Simulation summary

Na2ScGaBr6 in R3 by r2SCAN+rVV10 → EFG V_zz (Sc) -0.018 ×10²¹ V/m², quadrupole asymmetry parameter for scandium 0.00, abs(C_Q) for Sc 0.096 MHz, maximum scandium nuclear quadrupole resonance (NQR) frequency 0.021 MHz, EFG V_zz (Ga) 0.38 ×10²¹ V/m², quadrupole asymmetry parameter for gallium 0.00